Formula & Symmetry & System & Theory & Remark & Result \\
\hline
IrSn₄ & Ccce & -1.2% biaxial strain in the (010) plane & r2SCAN & doubtful & density of states within about 0.2 eV of the Fermi level 0.327 states/eV per atom \\
Cs₂TaOBr₅ & I4mm & - & GW (G₀W₀@HSE06) & - & theoretical smallest direct gap 4.956 eV \\
SrCaMgH₆ & P3m1 & - & r2SCAN & - & elastic Debye temperature 570.6 K \\
CoNi6Sb & P4/mmm & -0.5% biaxial strain in the (110) plane & r2SCAN & - & strain normal to the (110) plane 0.425 % \\
dibarium ferrite (Ba₂Fe₂O₅) & P4/mmm & - & HSE06 & not the ground state; doubtful: it includes the strain energy of another functional's geometry & formation energy -2.16 eV per atom \\
LiCa₂RuO₆ & I4/m & - & PBEsol & - & net magnetic moment 0.07 μB per atom \\
CrMn₂I₆ & C2/m & +0.5% biaxial strain in the (001) plane & rev-vdW-DF2 & - & volume 32.9 Å³ per atom \\
Pd₂CuSn & P4/mmm & - & HSE06 & - & elastic Debye temperature 288.6 K \\
Ag₂Cu₃Al₅ & Cm & -2.4% biaxial strain in the (100) plane & r2SCAN & - & longest distance from Al to its first shell of neighbours 3.255 Å; strain normal to the (100) plane 1.793 % \\
RbCu₄Bi₃ & P4/mmm & - & SevenNet-l3i5 (machine-learned potential) & - & elastic constant C44 13.82 GPa; Poisson's ratio (Hill average) 0.347 \\
SnSiGeO₆ & P1 & +0.8% biaxial strain in the (010) plane & PBEsol & - & volume 14.5 Å³ per atom \\
KSrSb & P4/nmm & - & LAK & - & median energy of the optical transitions 3.580 eV \\